{"compound": "CdSnSiGeO7", "space_group": "P1", "system": "-2% isotropic strain within the (001) plane", "method": "PBE", "ΔE vs. the undeformed cell [meV atom⁻¹]": 7.041, "half-trace of the in-plane stress tensor (compression negative) [GPa]": -4.239}
{"compound": "HoAs", "space_group": "Fm-3m", "method": "PBE", "remark": "not the ground state", "DOS within ~0.2 eV of EF [states/eV per atom]": 8.467, "Fermi velocity averaged over the Fermi surface [10⁵ m/s]": 0.307, "spin polarisation of the electronic states near the Fermi level [%]": -97.45, "maximum atom-resolved spin moment [μ_B]": 3.738}
{"compound": "ScY2Al2N5", "space_group": "R3m", "method": "PBE", "calculated band gap Eg [eV]": 2.15}
{"compound": "Re2SSe3", "space_group": "Cm", "method": "rev-vdW-DF2", "density [g/cm³]": 8.721, "mean NN distance [angstrom]": 2.445, "lattice parameter along the a axis [angstrom]": 14.06, "b [angstrom]": 3.234, "c-axis length [angstrom]": 5.904, "lattice angle β of the conventional cell [deg]": 114.5}